Computed values

O5 Sn2 V1 [#14]
functional: r2SCAN+U+rVV10
formation energy: -2.0 eV per atom

Sr2Ga2SiO7 [P21]
functional: r2SCAN
formation energy: -2.8 eV per atom

Al2 S4 Ti1 [#156]
functional: r2SCAN+rVV10
formation energy: -1.3 eV per atom

Co2 Ge2 Pd1 Pt1 [#38]
functional: PBEsol
formation energy: -0.2 eV per atom

Ba4 Lu2 O10 [#2]
functional: r2SCAN
formation energy: -2.7 eV per atom

Bi1 Gd1 O3 [#194]
functional: r2SCAN
formation energy: -2.4 eV per atom

B1 Ni3 Sc1 [#221]
functional: r2SCAN
formation energy: -0.4 eV per atom

Mn2CoZn [Imm2]
functional: r2SCAN
formation energy: -0.1 eV per atom

YCo3Cu2 [P6/mmm]
functional: r2SCAN
formation energy: -0.1 eV per atom

Ni3CoV4Te8 [Pm]
functional: r2SCAN+rVV10
formation energy: -0.4 eV per atom

Ge2 W3 [#12]
functional: r2SCAN
formation energy: 0.1 eV per atom

Mn4Pd [I4/m]
functional: r2SCAN
formation energy: -0.2 eV per atom